Calculated properties

Q: What does PBEsol give for Fe2 Ni5 Pd2 in C2/m (+3% biaxial strain in the (010) plane, other dimensions held)?
A: The net spin moment is 1.08 μB/atom.

Q: What does HSE06 give for NiAs-type palladium monotelluride?
A: The DOS within ~0.2 eV of EF is 0.451 states/eV per atom and the average Fermi velocity is 5.509 10⁵ m/s.